[SevenNet-l3i5 (machine-learned potential)] ScInO3 (R32): elastic constant C44 = 65.44 GPa, Poisson's ratio (Hill average) = 0.326, longitudinal speed of sound in a polycrystal = 6.753 km/s, transverse speed of sound in a polycrystal = 3.434 km/s, elastic Debye temperature = 492.0 K